{"compound": "Pt2Ga3", "space_group": "P-3m1", "method": "TPSS", "calculated band gap [eV]": 0.00}
{"compound": "GeSnSi4N8", "space_group": "P1", "system": "-2.4% uniaxial strain along [100]", "method": "GGA-PBEsol", "CBM effective mass [m_e]": 0.35}